{"formula": "orthorhombic Ga₅Ir₂Sc₅", "sg": "#71", "case": "Ir-193 Mossbauer data", "xc": "DFT (r2SCAN)", "Mössbauer quadrupole splitting of iridium [mm/s]": -2.79, "EFG Vzz (Ir) [×10²¹ V/m²]": -18.1, "Ir quadrupolar asymmetry parameter ηQ": 0.12}
{"formula": "Rb3CrF7", "sg": "P4/mbm", "xc": "r2SCAN with spin–orbit coupling", "magnetic anisotropy energy density [MJ/m³]": 0.18, "magnetocrystalline anisotropy (MCA) [meV per magnetic atom]": 0.21}
{"formula": "monoclinic PaHgCuTe₃", "sg": "#11", "xc": "r2SCAN+rVV10 shifted to the HSE06 gap", "threshold energy for direct absorption of 10 per micrometer [eV]": 1.46}
{"formula": "rhombohedral Eu₂SeI₂", "sg": "#166", "xc": "r2SCAN+U", "Weiss temperature θW [K]": 8.9}
{"formula": "tetragonal Sr₄As₂O", "sg": "#139", "case": "native Sr interstitial, in the growth that favours it most", "xc": "r2SCAN+rVV10 with HSE06 band edges", "remark": "further charges may be stable", "energy of defect formation with the Fermi level at the gap centre [eV]": 0.45}
{"formula": "orthorhombic Pd₅Ni", "sg": "#65", "xc": "DFT (r2SCAN)", "energy above hull (E_hull) [meV atom⁻¹]": 12, "DOS at the Fermi level [per eV per atom]": 0.86, "bare Sommerfeld coefficient [mJ/(mol K²)]": 12.18}
{"formula": "orthorhombic CrNa₅Br₈", "sg": "#65", "xc": "r2SCAN with spin–orbit coupling", "magnetic anisotropy energy density [MJ/m³]": 0.015, "magnetocrystalline anisotropy (MCA) [meV per magnetic atom]": 0.037}
{"formula": "tetragonal GaRhFeMn", "sg": "#115", "xc": "r2SCAN with spin–orbit coupling", "mL(Fe) with spins along the c direction [μB]": 0.051}
{"formula": "AcScIrO6", "sg": "P312", "case": "193Ir Mössbauer spectrum", "xc": "DFT (r2SCAN)", "Mössbauer quadrupole splitting of iridium [mm/s]": -0.07, "EFG Vzz (Ir) [×10²¹ V/m²]": -0.42, "Ir quadrupolar asymmetry parameter ηQ": 0.86}
{"formula": "orthorhombic Ca₂GeP₂", "sg": "#36", "xc": "DFT (r2SCAN)", "upper bound on the theoretical polarization switching field [MV/cm]": 28.7}
{"formula": "hexagonal Al₃CoTi₃Si₂", "sg": "#189", "xc": "r2SCAN with spin–orbit coupling", "magnetic anisotropy energy density [MJ/m³]": -0.18, "magnetocrystalline anisotropy (MCA) [meV per magnetic atom]": -0.038}
{"formula": "triclinic Tl₃SbS₄", "sg": "#2", "xc": "HSE06 with spin–orbit coupling", "electrical conductivity per relaxation time σ/τ of the undoped material at 900 K [×10¹⁸ per Ω m s]": 6.6e-05}
{"formula": "tetragonal AlFe₄Hf₃", "sg": "#123", "xc": "r2SCAN with spin–orbit coupling", "mL(Al) with spins along the c direction [μB]": -0.004, "local orbital moment on Al for spin quantisation along the a axis [μB]": -0.005}
{"formula": "Mg4Cu3Au", "sg": "P4/mmm", "case": "197Au Mössbauer spectrum", "xc": "DFT (r2SCAN)", "Mössbauer quadrupole splitting of gold [mm/s]": 0.06}
{"formula": "pyrochlore Ru₂Ca₂O₇", "xc": "r2SCAN with spin–orbit coupling", "magnetic anisotropy energy density [MJ/m³]": 0.22, "magnetocrystalline anisotropy (MCA) [meV per magnetic atom]": 0.090}
{"formula": "triclinic CuCsS₆", "sg": "#2", "case": "on the r2SCAN+rVV10 structure", "observed": "band gap 2.2 eV", "xc": "G0W0@HSE06", "calculated band gap [eV]": 2.5}
{"formula": "monoclinic ZnIr₂Ni", "sg": "#12", "xc": "r2SCAN with spin–orbit coupling", "Ni orbital moment for magnetization along [0.14 0 1] [μB]": 0.010, "Ir orbital moment for magnetization along [0.14 0 1] [μB]": 0.052, "Ni orbital magnetic moment (spin quantization axis along b) [μB]": 0.014, "Ir orbital magnetic moment (spin quantization axis along b) [μB]": 0.054}
{"formula": "orthorhombic HgCu₂GeTe₂S₂", "sg": "#42", "xc": "HSE06 with spin–orbit coupling", "Seebeck coefficient S (undoped, DOS scattering, 300 K) [μV K⁻¹]": -582, "Seebeck coefficient S (undoped, DOS scattering, 600 K) [μV K⁻¹]": -353, "Seebeck coefficient S (undoped, DOS scattering, 900 K) [μV K⁻¹]": -261}
{"formula": "rhombohedral lanthanum aluminum oxide", "sg": "#167", "case": "N at the O position", "xc": "DFT (r2SCAN)", "metastable (3+/2+) level relative to the valence band maximum [eV]": 0.37, "metastable (2+/1+) level relative to the valence band maximum [eV]": 0.25, "metastable (1+/0) level relative to the valence band maximum [eV]": 0.63}
{"formula": "1L-PbI₂/1L-SiH", "xc": "r2SCAN+rVV10 with HSE06 band edges", "conduction band lineup (PbI₂ measured from SiH) [eV]": -1.667}
{"formula": "monoclinic trititanic acid", "sg": "#12", "case": "hole-type charge carriers", "xc": "r2SCAN with spin–orbit coupling", "remark": "The holes are so heavy that they may hop rather than move in bands, which the calculation assumes", "peak thermoelectric power factor per relaxation time at 300 K [×10¹⁰ W/(m K² s)]": 7.6}
{"formula": "C", "sg": "Fd-3m", "case": "As on C's site next to Ge on C's site", "xc": "hybrid DFT (HSE06)", "(1+/0) level relative to the valence band maximum [eV]": 4.79, "(1+/0) level's depth below the conduction band minimum [eV]": 0.52}
{"formula": "tetragonal Sn₅IrSr", "sg": "#123", "case": "Ir-193 Mossbauer data", "xc": "DFT (r2SCAN)", "Mössbauer quadrupole splitting of iridium [mm/s]": 0.99, "EFG Vzz (Ir) [×10²¹ V/m²]": 6.42, "Ir quadrupolar asymmetry parameter ηQ": 0.00}
{"formula": "Ca2FeAsO6", "sg": "P4mm", "xc": "r2SCAN with spin–orbit coupling", "mL(Fe) with spins along the c direction [μB]": 0.014, "local orbital moment on Fe for spin quantisation along the a axis [μB]": 0.017}